We ran B2GP-PLYP-D3(BJ)//ωB97X-D3(BJ) on ion-pair production in the gas phase (e + CF2ClI → CF2I⁺ + Cl⁻ + e) (remark: not checked against measurements) and found that its thermochemical threshold energy at 0 K is 7.84 eV.

When the gas-phase dissociative ionization e⁻ + CO2 → CO⁺ + O + 2 e⁻ is calculated with B2GP-PLYP-D3(BJ)//ωB97X-D3(BJ) (remark: not checked against measurements), the thermochemical threshold energy at 0 K is 19.51 eV.

When the gas-phase dissociative electron attachment e⁻ + GeCl3(OH) → GeCl3⁻ + OH is calculated with r2SCAN-D4//ωB97X-D3(BJ) (remark: not checked against measurements), the thermochemical threshold energy at 0 K is 0.24 eV.

We ran ωB97M-V//ωB97X-D3(BJ) on the gas-phase dissociative electron attachment e⁻ + La(iPr-fmd) → La⁻ + iPr-fmd (iPr-fmd: N,N'-diisopropylformamidinato) (remark: not checked against measurements; a ground state's spin is unsure; an atom's spin-orbit lowering may be too small) and found that its thermochemical threshold energy at 0 K is 4.29 eV.

We ran CCSD(T)//ωB97X-D3(BJ) on the gas-phase ion-pair formation e⁻ + InMe(NH2) → InMe⁺ + NH2⁻ + e⁻ (remark: not checked against measurements) and found that its thermochemical threshold energy at 0 K is 8.29 eV.

We ran B2GP-PLYP-D3(BJ)//ωB97X-D3(BJ) on the gas-phase dissociative electron attachment e⁻ + ZrF4(NH3) → ZrF3(NH3)⁻ + F (remark: not checked against measurements) and found that its thermochemical threshold energy at 0 K is 6.21 eV.

We ran CCSD(T)//ωB97X-D3(BJ) on the dissociative (e,2e) reaction of gas-phase CH2SiH3 leading to neutral SiH2CH2 and the H⁺ ion (parent molecule: silylmethyl radical) (remark: not checked against measurements) and found that its thermochemical threshold energy at 0 K is 15.94 eV.

We ran B2GP-PLYP-D3(BJ)//ωB97X-D3(BJ) on the gas-phase dissociative ionization e⁻ + InH3(SMe2) → InH3⁺ (as loosely held pieces) + Me2S + 2 e⁻ (remark: not checked against measurements) and found that its thermochemical threshold energy at 0 K is 10.18 eV.